DFT results

According to r²SCAN, Ga at the Σ3 (112)[1-10] symmetric tilt grain boundary in fcc Cu (most stable site, one solute atom per 0.63 nm²) has a shortest Ga–Cu interatomic distance involving the solute of 2.53 Å, a net Bader charge of the Ga solute of 0.27 e and a Voronoi polyhedral volume of the Ga solute atom of 12.3 Å3.